Calculated properties

Within ωB97X-D3(BJ), gaseous FeO(OH)2⁻ (sextet, anion of: dihydroxooxoiron) is found to have a shortest Fe-O distance (center to ligand) of 1.697 Å, a longest Fe-O distance (center to ligand) of 1.899 Å, a smallest O-Fe-O angle of 116 degrees and a largest O-Fe-O angle of 122 degrees.